DFT results

1. Ho2SiO4Se (Pbcm): HSE06 (remark: 4f levels left out) calculated min. direct gap 3.72 eV
2. Ca2YSbO6 (R-3): HSE06 calculated min. direct gap 6.10 eV, bandgap calculated with spin–orbit coupling (SOC) 5.80 eV, calculated minimum direct band gap with spin-orbit coupling 6.10 eV
3. Ag3ZnF6 (P2_1/c): r2SCAN calculated min. direct gap 0.41 eV
4. LaFeO2(O2) (P-1): HSE06 calculated min. direct gap 3.65 eV
5. C12H14Br2N2Zn (C2/c): HSE06 calculated min. direct gap 5.11 eV, bandgap calculated with spin–orbit coupling (SOC) 4.93 eV
6. C5H5AgClN5O4 (P-1): HSE06 calculated min. direct gap 4.30 eV, bandgap calculated with spin–orbit coupling (SOC) 4.28 eV
7. C6H6N2O (P21/c): HSE06 calculated min. direct gap 4.62 eV, bandgap calculated with spin–orbit coupling (SOC) 4.62 eV
8. CeFe2Br8 (C2/m): r2SCAN+U+rVV10 calculated min. direct gap 0.65 eV
9. LiTlOs2O8 (C2/m): HSE06 calculated min. direct gap 1.11 eV
10. KTP-type KCr(PO4)F: HSE06 calculated min. direct gap 4.46 eV
11. Tl2O (dithallium oxide) (R-3m): HSE06 calculated min. direct gap 1.13 eV, bandgap calculated with spin–orbit coupling (SOC) 0.90 eV, calculated minimum direct band gap with spin-orbit coupling 1.02 eV
12. K4InBr4Cl (I4/m): HSE06 calculated min. direct gap 3.88 eV, bandgap calculated with spin–orbit coupling (SOC) 3.82 eV